Computed values

With PBEsol, we obtain for a (10-10)-oriented ZrRhGa surface (P-62m) (18.7 Å thick layer) an average DOS within approximately ±0.2 eV of the Fermi level of 0.648 states/eV per atom. With LDA, we obtain for the (110) surface of PuTe (Fm-3m) (6.5 Å film) an average DOS within approximately ±0.2 eV of the Fermi level of 4.802 states/eV per atom, a spin polarization near the Fermi level of 95.96 % and a highest spin magnetic moment among all atomic sites of 5.374 μ_B. With HISS, we obtain for a (10-10)-oriented Mg₃La₃Ir₂Au surface (P-62m) (19.6 Å thick layer) an average DOS within approximately ±0.2 eV of the Fermi level of 0.514 states/eV per atom. Calculations on the (110) surface of W4Mo5 (I4/mmm) (13.3 Å film) with vdW-DF-C09 yield an average DOS within approximately ±0.2 eV of the Fermi level of 0.686 states/eV per atom. Calculations on a (110)-oriented Rh₂Pt surface (I4/mmm) (9.5 Å thick layer) with r²SCAN+SOC yield an average DOS within approximately ±0.2 eV of the Fermi level of 1.627 states/eV per atom. Experiment gives CeCu2In (Fm-3m) an ordered moment of 0.1 μB (for Ce). Calculations on CeCu₂In (Fm-3m) with PBEsol yield an average DOS within approximately ±0.2 eV of the Fermi level of 1.259 states/eV per atom, a mean carrier speed at the Fermi energy of 2.098 10⁵ m/s, a spin polarization near the Fermi level of 31.88 % and a highest spin magnetic moment among all atomic sites of 0.256 μ_B. With HSE06, we obtain for a (11-20)-oriented CaYPt₄In₂ surface (P-6m2) (4.5 Å thick layer) an average DOS within approximately ±0.2 eV of the Fermi level of 0.433 states/eV per atom. Calculations on the (11-20) surface of V2RhC (P63/mmc) (7.1 Å film) with SOGGA yield an average DOS within approximately ±0.2 eV of the Fermi level of 0.901 states/eV per atom. Calculations on a (110)-oriented La₂Ni surface (C2/m) (7.0 Å thick layer) with BLYP yield an average DOS within approximately ±0.2 eV of the Fermi level of 1.303 states/eV per atom. Calculations on a (100)-oriented film of La₃B₂N₄ (~7 Å thick) with PBEsol+D3(BJ) yield an average DOS within approximately ±0.2 eV of the Fermi level of 0.352 states/eV per atom. Calculations on a (100)-oriented film of Fe₃Ir₈ (film thickness ~8 Å, {510}-oriented with respect to the parent cubic axes, Co in place of the outermost Ir) with HSEsol yield an average DOS within approximately ±0.2 eV of the Fermi level of 0.539 states/eV per atom, a spin polarization near the Fermi level of 4.46 % and a highest spin magnetic moment among all atomic sites of 3.560 μ_B. Calculations on WCr₄ (I4/m) with r²SCAN yield an average DOS within approximately ±0.2 eV of the Fermi level of 0.605 states/eV per atom. Calculations on a (001)-oriented Au₂Cu surface (I4/mmm) (11.0 Å thick layer) with PBEsol yield an average DOS within approximately ±0.2 eV of the Fermi level of 0.264 states/eV per atom. Calculations on a (010)-oriented BaSrGe₂ surface (Pmc2₁) (12.5 Å thick layer) with v2-sregTM yield an average DOS within approximately ±0.2 eV of the Fermi level of 0.712 states/eV per atom. With r²SCAN+SOC, we obtain for Nb₅Te (Cmmm) an average DOS within approximately ±0.2 eV of the Fermi level of 0.638 states/eV per atom. With r²SCAN, we obtain for a (100)-oriented VCo₂NiSi₅ surface (Imm2) (7.5 Å thick layer) an average DOS within approximately ±0.2 eV of the Fermi level of 0.357 states/eV per atom. With HSE06, we obtain for the (10-11) surface of hexagonal FeGe (P6/mmm) (10.6 Å film) an average DOS within approximately ±0.2 eV of the Fermi level of 0.274 states/eV per atom, a spin polarization near the Fermi level of -3.50 % and a highest spin magnetic moment among all atomic sites of 2.784 μ_B. Calculations on a (100)-oriented YBiSe surface (P4/nmm) (6.3 Å thick layer) with r²SCAN (remark: doubtful) yield an average DOS within approximately ±0.2 eV of the Fermi level of 0.648 states/eV per atom. Calculations on a (0001)-oriented Pt₃Zn₂ surface (R-3m) (10.6 Å thick layer) with LDA yield an average DOS within approximately ±0.2 eV of the Fermi level of 0.498 states/eV per atom. Calculations on the (010) surface of CoTi2S4 (C2/m) (6.6 Å film) with vdW-DF yield an average DOS within approximately ±0.2 eV of the Fermi level of 0.578 states/eV per atom. With LDA, we obtain for the (110) surface of ScIrCoGa (F-43m) (12.9 Å film) an average DOS within approximately ±0.2 eV of the Fermi level of 0.582 states/eV per atom. With r²SCAN+SOC, we obtain for ThAsS (P4/nmm) an average DOS within approximately ±0.2 eV of the Fermi level of 0.322 states/eV per atom. With WC, we obtain for a (010)-oriented V₅Ru₆Zn surface (Cmmm) (18.9 Å thick layer) an average DOS within approximately ±0.2 eV of the Fermi level of 0.942 states/eV per atom. With HSE03, we obtain for SrMgPd₂ (R-3m) an average DOS within approximately ±0.2 eV of the Fermi level of 0.353 states/eV per atom and a mean carrier speed at the Fermi energy of 7.372 10⁵ m/s.